At the N12 level, intermetallic LaPt5 [Cmmm] shows a theoretical band gap of 0.00 eV. In experiments on LaPt5 (CaCu5 type, P6/mmm), the band gap is 0 eV (a metal, no gap).